Zr₂Br₆Cl in #12; vdW-DF-cx; E_f -1.46 eV/atom
CsRu₄P₃ in #123; r²SCAN+rVV10; magnetization M 0.00 μB per atom
Ac₂O₂Te in #139; r²SCAN+rVV10; E_f -3.32 eV/atom
NaAgSc₂O₄ in #164; HSE06; V/N 12.7 Å3/atom
Ba₂GeS₄ in #11; HSE06; computed VBM–CBM gap 3.49 eV
UNi₁₀Si₂ in #129; r²SCAN; E_f -0.37 eV/atom
Cs₂SiS₃ in #12; r²SCAN+rVV10; E_f -1.35 eV/atom
TbCoGe₃ in #107; r²SCAN; V/N 17.5 Å3/atom
Na₂ScBr₄F in #123; r²SCAN+rVV10; magnetization M 0.00 μB per atom
NaBiTeO₆ in #149; r²SCAN+rVV10; theoretical density 6.08 g/cm³; energy above the lowest-energy combination of other phases 91 meV/atom; cohesive energy of the solid 3.81 eV/atom
cubic (3C) carbon 10 microns thick at a doping level of 5 x 10^16 cm^-3; VASP (PBE); reverse breakdown voltage 425 V; field for an electron ionization rate of 10⁴ cm⁻¹ 5.71 MV/cm; electron v_d at breakdown 1.60 10⁷ cm/s; hole ionisation threshold energy 6.28 eV
CuHg₃Te₄ in #121; PBE; theoretical density 7.31 g/cm³; energy above the lowest-energy combination of other phases 22 meV/atom; cohesive energy of the solid 1.84 eV/atom; density of states at the Fermi level 0.41 per eV per atom
LuAgTe2 in P-421m, Ag vacancy; the study of a defect (r²SCAN+rVV10, against HSE06's band edges); mid-gap defect formation energy in the most favourable chemical-potential limit -0.10 eV
YNi4Cu in P-6m2, (10-10) surface; learned potential, on a structure that it relaxed and DFT didn't; MLIP adsorption energy of N (MLIP-relaxed structure, no DFT relaxation) -1.12 eV
Li₂TiMoO₆ in #34; r²SCAN+rVV10; V/N 10.2 Å3/atom
Sr2InN in Pm; r²SCAN+rVV10; theoretical density 4.79 g/cm³; energy above the lowest-energy combination of other phases 66 meV/atom; cohesive energy of the solid 3.47 eV/atom; density of states at the Fermi level 0.19 per eV per atom
GaAs:Ge ([Ge] = 2×10¹³ cm⁻³, ε = +0.3%); VASP (PBEsol) (remark: the next with an even envelope); energy splitting to the next level 9.98 meV
Cl|Si1Ge4Si1|NC at −2% strain with 19×10¹² electrons per cm²; our DFT code (LDA, charged gate); V_G 1.07 V; capacitive equivalent thickness 1.48 nm
IrGaSn in F-43m; PBEsol; E_f -0.28 eV/atom
3C-SiC:NV⁻ (1.1% C-13, 4.7% Si-29) at an applied strain of (+0.8, +0.8, 0)%; VASP (HSE06) and PyCCE; average number of nuclear-spin memories per center 0.570; T_2* 2.10 µs; T_2^Hahn 1.42 ms
Si: the Si(001) surface with 1 As, 2 B and 1 H added, structure 3719d0; r²SCAN; total energy change from the initial state -0.14 eV
Cs₂SiTeSe₂ in #12; HSE06; computed VBM–CBM gap 2.27 eV
Na₂SnCl₆ in #148; DD-RSH-CAM with spin-orbit coupling; computed difference between the lowest direct and fundamental band gaps (E_dir − E_g) in DD-RSH-CAM 0.00 eV
LiAsF₆ in #148; r²SCAN+rVV10; E_f -2.63 eV/atom
AlPa₂GeTe₂ in #115; r²SCAN; largest atom-resolved magnetic moment 0.73 μ_B; saturation magnetisation μ_0M_s 0.00 T; Fermi-level spin polarization magnitude 0.0 %; energy by which FM order is favored over the best competing order -21 meV per magnetic atom
MnPtGe in Pnma; r²SCAN; theoretical density 11.04 g/cm³; energy above the lowest-energy combination of other phases 21 meV/atom; cohesive energy of the solid 4.75 eV/atom; density of states at the Fermi level 0.29 per eV per atom
CsLi4GaO4 in C2; r²SCAN; magnetization M 0.00 μB per atom
Be₂PoTe in #160; r²SCAN+rVV10; theoretical density 6.22 g/cm³; energy above the lowest-energy combination of other phases 6 meV/atom; cohesive energy of the solid 3.46 eV/atom
MgZrAs₂ in #141; r²SCAN; V/N 20.8 Å3/atom
Cs₂Cu₅Au₁₃ (0 0 1) surface in #12, alternative termination; PBE; surface energy per unit area 0.36 J/m2
mixed ClSi–SiF dimer structure; PBE; destabilization energy from strain and crowding 0.22 eV per dimer; IP 5.97 eV
La2Br3Cl3 in P-6; PBEsol ΔSCF estimate; estimated depth of the Ce³⁺ 5d level below the conduction band edge 0.53 eV